Computed values

At the PET-OMat-S (machine-learned potential) level, IrSiGe in Pmn2$_{1}$, No. 31 shows a lowest optical phonon at the zone centre (negative if imaginary) of 62.37 cm⁻¹.
According to HSE06, Zn$_{3}$IrSn$_{8}$ in Pm-3m, No. 221 has a volume of 24.2 Å³/atom.